Calculated properties

EuAu5In (I-4m2)
functional: r2SCAN meta-GGA
magnetic moment per atom: 1.00 μB per atom

FeRu2Ir3 (#11), 99Ru nuclear gamma resonance (NGR) spectrum
functional: r2SCAN meta-GGA
average isomer shift relative to Ru metal: -0.10 mm/s

ScZrF6 (Fm-3m)
functional: r2SCAN meta-GGA
bare plasma frequency ωpl: 2.08 eV
root-mean-square Fermi velocity: 2.72 ×10⁵ m/s
ρ·λ: 31.2 ×10⁻¹⁶ Ω m²
transport spin polarization Pt: 100 %

Au3Ga2Al (#59)
functional: r2SCAN meta-GGA
ΔHf: -0.24 eV/atom

NiZrSnS3 (Cmcm)
functional: r²SCAN+rVV10
⟨V_Bader⟩(Ni): 11.6 Å3
⟨V_Bader⟩(Zr): 12.3 Å3
⟨V_Bader⟩(Sn): 22.8 Å3
⟨V_Bader⟩(S): 23.3 Å3

C9H14BrN (#4)
functional: r²SCAN+rVV10
ΔHf: -0.17 eV/atom

PbGa2O5 (#63)
functional: r2SCAN meta-GGA
hull distance: 92 meV per atom
cohesive energy (E_coh): 4.41 eV/atom
ρ: 7.10 g/cm³
ΔEf with SOC: -1.544 eV/atom

MnRhCuAu (#119)
functional: r2SCAN meta-GGA
Mn-site Vzz: -1.78 ×10²¹ V/m²
(Vxx − Vyy)/Vzz at the Mn site: 0.11
absolute value of eQV_zz/h at the manganese nucleus: 14.2 MHz
maximum manganese nuclear quadrupole resonance (NQR) frequency: 4.26 MHz
Rh-site Vzz: 4.15 ×10²¹ V/m²
(Vxx − Vyy)/Vzz at the Rh site: 0.00

Mn3Al4 (#12)
functional: r2SCAN meta-GGA
C11: 201 GPa
C12: 26.9 GPa
C13: 58.2 GPa
C22: 135 GPa
C23: 32.8 GPa
C33: 107 GPa

Ga2Al5 (#166)
functional: r2SCAN meta-GGA
volume per atom: 16.7 Å3/atom

ZrTaCu2Ge4 (#99)
functional: r2SCAN meta-GGA
Zr 4d electron count per atom (filled states): 3.3
occupied Zr 4d band center relative to the Fermi level: -2.51 eV
Ta 5d electron count per atom (filled states): 4.2
occupied Ta 5d band center relative to the Fermi level: -2.88 eV
Cu 3d electron count per atom (filled states): 9.7
occupied Cu 3d band center relative to the Fermi level: -3.64 eV

La2AgO4 (#139)
functional: r2SCAN meta-GGA
Ag–O nearest-neighbor distance: 2.08 Å
La–O nearest-neighbor distance: 2.41 Å